Calculated properties

Task: estimate the DFT-LDA result for Mg4Zn3CdS8 (C2).
Answer: E_f -1.2 eV atom⁻¹

Task: estimate the r2SCAN-L result for Ni6In2SnSb (P-6m2) (remark: doubtful: it includes the strain energy of another functional's geometry).
Answer: E_f -0.1 eV atom⁻¹

Task: estimate the r2SCAN meta-GGA result for Sc2Zr2Se3S3 (Pm).
Answer: E_f -1.9 eV atom⁻¹

Q: What does r2SCAN+rVV10 give for C8H18N2Se4 (C2/m) (remark: doubtful: it includes the strain energy of another functional's geometry)?
A: The E_f is -0.1 eV atom⁻¹.

Q: What does r2SCAN meta-GGA give for RhCo3Ag (R3m)?
A: The E_f is 0.2 eV atom⁻¹.

Task: estimate the PET-OMAD-S (machine-learned potential) result for a 2D slab of HfSn2Se6.
Answer: E_f -0.6 eV atom⁻¹

Q: What does r2SCAN meta-GGA give for α-Zn2V2O7?
A: The E_f is -2.2 eV atom⁻¹.

Task: estimate the r2SCAN meta-GGA result for AgCuHgSnSe4 (Aem2).
Answer: E_f -0.2 eV atom⁻¹

Q: What does optB88-vdW give for TiCu3Al (Cmcm) (remark: doubtful: it includes the strain energy of another functional's geometry)?
A: The E_f is -0.2 eV atom⁻¹.

Task: estimate the PET-OMat-S (machine-learned potential) result for Ta3VRh2 (Fmm2).
Answer: E_f -0.2 eV atom⁻¹

Q: What does SCAN give for Pt2AgSn4 (R-3m) (remark: doubtful: it includes the strain energy of another functional's geometry)?
A: The E_f is -0.4 eV atom⁻¹.

Q: What does PET-OMAD-S (machine-learned potential) give for Pb3Se2Te (P2/m)?
A: The E_f is -0.5 eV atom⁻¹.

Q: What does DFT (PBEsol) give for Co3Zn2Pb (P-3m1)?
A: The E_f is 0.2 eV atom⁻¹.

Q: What does HSE06 hybrid DFT give for double perovskite Ba2LuRuO6 (started as P-1) (remark: not the ground state)?
A: The E_f is -2.6 eV atom⁻¹.

Q: What does MACE-MPA-0 (machine-learned potential) give for La2MnCuSi4 (Amm2)?
A: The E_f is -0.6 eV atom⁻¹.

Task: estimate the BLYP result for RuAgCo2Al4 (I4/mmm) (remark: doubtful: it includes the strain energy of another functional's geometry).
Answer: E_f -0.4 eV atom⁻¹

Task: estimate the DFT-LDA result for PtPdLiGa (P4mm).
Answer: E_f -0.7 eV atom⁻¹

Q: What does SCAN give for AuCu3Sn4 (P-3m1) (remark: doubtful: it includes the strain energy of another functional's geometry)?
A: The E_f is -0.1 eV atom⁻¹.

Q: What does DFT (PBEsol) give for ScGaF6 (R-3)?
A: The E_f is -3.3 eV atom⁻¹.

Task: estimate the r2SCAN+rVV10 result for Pt4S5Te3 (Pm) (remark: doubtful: it includes the strain energy of another functional's geometry).
Answer: E_f -0.4 eV atom⁻¹

Q: What does OFR2 give for Na2AgRhCl6 (Fm-3m)?
A: The E_f is -1.1 eV atom⁻¹.

Task: estimate the r2SCAN meta-GGA result for PbTi2SnO6 (Fm-3m).
Answer: E_f -2.5 eV atom⁻¹

Q: What does DFT-LDA give for Cu2CdGeTe4 (I-42m) (remark: doubtful: it includes the strain energy of another functional's geometry)?
A: The E_f is -0.1 eV atom⁻¹.

Task: estimate the r2SCAN meta-GGA result for Pb3Ge7 (I-4m2).
Answer: E_f 0.2 eV atom⁻¹